Calculated properties

At the r2SCAN level, Ir2In2O7 (Fd-3m, No. 227) shows an In 5s PDOS at E_F (states/eV/In atom) of 0.096, an In 5p PDOS at E_F (states/eV/In atom) of 0.049, an Ir 5d PDOS at E_F (states/eV/Ir atom) of 1.25 and an O 2p PDOS at E_F (states/eV/O atom) of 0.17.

According to HSE06, SnInSmBr6 (P312, No. 149) (remark: 4f levels left out) has a calculated smallest valence-to-conduction band separation at the same k-point of 3.56 eV, a calculated energy gap including spin-orbit interaction of 3.29 eV and a calculated direct gap E_g,dir with spin-orbit coupling included of 3.49 eV.

At the r2SCAN level, Y2GeTaN5 (Cmc21) shows an average Bader volume per Y atom of 12.3 Å3, an average Bader volume per Ge atom of 8.4 Å3, an average Bader volume per Ta atom of 9.9 Å3 and an average Bader volume per N atom of 13.1 Å3.

According to r2SCAN, Pt3NiW (C2/c, No. 15) has a volume of 14.4 A^3/atom.

At the r2SCAN level, AuPd4B (C2/c, No. 15) (remark: metallic, and in good metals electrons carry most of the heat) shows a ratio of bulk modulus to shear modulus of 3.61, a longitudinal sound velocity v_L of 4.36 km/s, a transverse sound velocity of 1.96 km/s, an average acoustic velocity of 2.21 km/s, a θ_D of 272 K and a glass limit of κ_lat of 0.78 W/m·K.

According to r2SCAN, ScHf4In (Cmmm) has a Sc 3d orbital occupancy per atom of 1.7, an occupied Sc 3d band centre relative to E_F of -1.34 eV, a Hf 5d orbital occupancy per atom of 3.0, an occupied Hf 5d band centre relative to E_F of -1.61 eV, an In 5s orbital occupancy per atom of 1.2 and an occupied In 5s band centre relative to E_F of -5.96 eV.

At the r2SCAN level, Y3Sc (Pmmn) shows an electric field gradient (EFG) V_zz at scandium nuclei of 0.03 ×10²¹ V/m².

According to HSE06, C4H17N2O12P3Zn2 (Pc) has a calculated smallest valence-to-conduction band separation at the same k-point of 6.72 eV and a calculated energy gap including spin-orbit interaction of 6.66 eV.

At the r2SCAN+rVV10 level, SrPt2Bi2 (P4/nmm) shows a Pt 5d orbital occupancy per atom of 9.2, an occupied Pt 5d band centre relative to E_F of -3.18 eV, a Bi 6s orbital occupancy per atom of 1.8, an occupied Bi 6s band centre relative to E_F of -11.36 eV, a Bi 6p orbital occupancy per atom of 3.5 and an occupied Bi 6p band centre relative to E_F of -3.61 eV.

According to r2SCAN+rVV10, PaPb2Br8 (C2/m, No. 12) has a net magnetic moment μ of 0.09 μB per atom.

At the r2SCAN level, Bi2TmO4Cl (P4/mmm, No. 123) shows an enthalpy of formation of -2.27 eV atom⁻¹.

According to r2SCAN, Mg2Pd2Zn3 (C2/m) has a Pd 4d PDOS at E_F (states/eV/Pd atom) of 0.11 and a Zn 3d PDOS at E_F (states/eV/Zn atom) of 0.005.

At the r2SCAN+rVV10 level, ScY2Na3Te6 (C2/m, No. 12) shows a conduction-band effective mass of 0.57 m₀.

At the r2SCAN level, Sn4GaCa2 (I4/mmm, No. 139) shows a shear modulus of 22.7 GPa, an elastic modulus of 58.2 GPa, a lateral contraction ratio ν of 0.28, a density of 5.38 g/cm3, an inverse volume compressibility of 42.7 GPa and a universal anisotropy index (5G_V/G_R + K_V/K_R − 6) of 0.49.

According to r2SCAN, Co2VNbGe2 (Pm, No. 6) has an average Nb Bader charge of 1.28 e, an average V Bader charge of 1.16 e, an average Co Bader charge of -0.83 e and an average Ge Bader charge of -0.39 e.

At the r2SCAN level, CsCl-type AgSc shows a wavelength at the reflectance minimum of 540 nm and a reflectance at the dip of 31 %.